Simulation summary

Q: What does r2SCAN+D3(BJ) give for a neutral Sn-on-S antisite in monoclinic SnGeSSe3 (#12) (cell size N_atoms = 24) (remark: doubtful: a label or description may not fit the structure that was computed)?
A: The calculated gap between the highest occupied and lowest unoccupied levels is 0.000 eV.

Task: estimate the r2SCAN+D3(BJ)-ATM result for a neutral Sb vacancy defect (site 1 of 4) in trigonal In2AlPSb2 (#156) (cell size N_atoms = 48) (remark: doubtful: the moment doesn't fit the electron count, so bands are partly filled on this k-mesh).
Answer: calculated gap between the highest occupied and lowest unoccupied levels 0.000 eV

Q: What does PBEsol give for a neutral Ge-on-Si antisite (next to 2 Si and 2 Sn) in orthorhombic Sn4GeSi3 (#38) (cell size N_atoms = 32)?
A: The calculated gap between the highest occupied and lowest unoccupied levels is 0.000 eV.

Q: What does PBEsol give for Fe substituting for Cu in a sheet of Cu2CrS4 (site fraction 1/8)?
A: The calculated gap between the highest occupied and lowest unoccupied levels is 0.105 eV.

Q: What does PBEsol give for Si substituting for Sn in triclinic SnGe6 (#2) (site fraction 1/4)?
A: The calculated gap between the highest occupied and lowest unoccupied levels is 0.000 eV.

Q: What does LDA give for Sn substituting for Sb (site 2 of 2) in trigonal Ga6P3AsSb2 (#156) (site fraction 1/6)?
A: The calculated gap between the highest occupied and lowest unoccupied levels is 0.000 eV.

Task: estimate the HSE06 result for H4CuBO4Cl (P4/n).
Answer: calculated gap between the highest occupied and lowest unoccupied levels 3.563 eV and largest local magnetic moment (spin contribution) 0.809 μB

Task: estimate the HSE06+D3(BJ) result for Cu substituting for Mo in molybdenite (molybdenum disulfide) (#194) (x_Cu = 25%).
Answer: calculated gap between the highest occupied and lowest unoccupied levels 0.000 eV

Q: What does LDA give for monoclinic In4Ga2P3Sb3 (#5)?
A: The calculated gap between the highest occupied and lowest unoccupied levels is 0.068 eV.

Task: estimate the LDA result for P substituting for Si (site 2 of 3) in monoclinic Ge13Si3 (#8) (site fraction 1/12).
Answer: calculated gap between the highest occupied and lowest unoccupied levels 0.000 eV

Q: What does r2SCAN give for Ge substituting for Al (site 2 of 3) in tetragonal InAl5As6 (#115) (x_Ge = 20%)?
A: The calculated gap between the highest occupied and lowest unoccupied levels is 0.000 eV.

Q: What does revTPSS give for Co substituting for Cu (site 2 of 2) in monoclinic Cu2NiSnO4 (#10) (x_Co = 25%)?
A: The calculated gap between the highest occupied and lowest unoccupied levels is 0.162 eV.

Q: What does mBJ give for Pt substituting for Si in C40 molybdenum disilicide (site fraction 1/18)?
A: The calculated gap between the highest occupied and lowest unoccupied levels is 0.000 eV.

Q: What does DD-r2SCANH give for a neutral O vacancy defect (site 3 of 4) in monoclinic Ba2YB2O6Cl (#11) (cell size N_atoms = 48)?
A: The calculated gap between the highest occupied and lowest unoccupied levels is 4.330 eV.

Q: What does r2SCAN+rVV10 give for Cd substituting for In in InAl5P3Sb3 (P3m1) (1 in 4) (remark: doubtful: the moment doesn't fit the electron count, so bands are partly filled on this k-mesh)?
A: The calculated gap between the highest occupied and lowest unoccupied levels is 0.000 eV.

Q: What does HSE06 give for In substituting for Cd in monoclinic K2CdAsH (#11) (site fraction 1/8)?
A: The calculated gap between the highest occupied and lowest unoccupied levels is 0.000 eV.

Task: estimate the HSE06 result for a neutral Ga vacancy defect (site 3 of 4) in trigonal InGa2P3 (#156) (cell size N_atoms = 36).
Answer: calculated gap between the highest occupied and lowest unoccupied levels 0.000 eV

Task: estimate the PBEsol result for triclinic BaCoP2O7 (#2) (remark: doubtful: two programs disagree under PBEsol).
Answer: calculated gap between the highest occupied and lowest unoccupied levels 0.462 eV

Q: What does PBEsol give for C substituting for As in SC16 GaAs (Pa-3) (12.5% C)?
A: The calculated gap between the highest occupied and lowest unoccupied levels is 0.000 eV.

Q: What does vdW-DF2 give for Sn substituting for S (site 8 of 8) in trigonal zinc sulfide (#156) (site fraction 1/24)?
A: The calculated gap between the highest occupied and lowest unoccupied levels is 0.000 eV.

Q: What does DD-RSH-CAM give for a neutral Cu-on-S antisite in orthorhombic CuHgSI (#33) (cell size N_atoms = 32)?
A: The calculated gap between the highest occupied and lowest unoccupied levels is 0.661 eV, the total magnetization of the cell is 1 μB and the largest local magnetic moment (spin contribution) is 0.131 μB.

Q: What does HSE06 give for a neutral B interstitial in ScRh3C (Pm-3m) (35-atom cell)?
A: The calculated gap between the highest occupied and lowest unoccupied levels is 0.000 eV.

Q: What does r2SCAN give for Hf substituting for Ca in CaV2O5 (P21/m) (1 in 4)?
A: The calculated gap between the highest occupied and lowest unoccupied levels is 0.096 eV.

Task: estimate the HSE06 result for a neutral Se-on-Pb antisite (next to 6 Se) in orthorhombic Pb2SSe (#47) (cell size N_atoms = 24).
Answer: calculated gap between the highest occupied and lowest unoccupied levels 0.000 eV

Q: What does r2SCAN+D3(BJ) give for C substituting for N (site 2 of 7) in monoclinic YSc5AlN7 (#8) (site fraction 1/14)?
A: The calculated gap between the highest occupied and lowest unoccupied levels is 0.000 eV.

Task: estimate the HSE06 result for wurtzite indium bismuthide (remark: doubtful: the cell isn't fully relaxed).
Answer: calculated gap between the highest occupied and lowest unoccupied levels 0.032 eV

Q: What does HSE03 give for Nb substituting for Zr (6-fold site) in Zr3Ge2SiN8 (Imm2) (1 in 6)?
A: The calculated gap between the highest occupied and lowest unoccupied levels is 0.974 eV, the total magnetization of the cell is 1 μB and the largest local magnetic moment (spin contribution) is 0.274 μB.

Task: estimate the OFR2 result for Pb substituting for Al (site 3 of 3) in tetragonal Sc2GaAl3N6 (#99) (site fraction 1/12).
Answer: calculated gap between the highest occupied and lowest unoccupied levels 0.000 eV

Q: What does HSE06 give for N substituting for O in tetragonal Rb2HgO2 (#139) (site fraction 1/18)?
A: The calculated gap between the highest occupied and lowest unoccupied levels is 2.137 eV, the total magnetization of the cell is 1 μB and the largest local magnetic moment (spin contribution) is 0.599 μB.

Task: estimate the DD-r2SCANH result for S substituting for Br (site 2 of 2) in FeZrBr6 (C2/m) (1 in 24).
Answer: calculated gap between the highest occupied and lowest unoccupied levels 1.614 eV and total magnetization of the cell 1 μB

Task: estimate the HSE06+D3(BJ) result for Sn substituting for Ga in In3GaTeSe3 (R3m) (1 in 4).
Answer: calculated gap between the highest occupied and lowest unoccupied levels 0.000 eV

Task: estimate the HSE06 result for triclinic HfZrTiPdNi3As4 (#1).
Answer: calculated gap between the highest occupied and lowest unoccupied levels 0.000 eV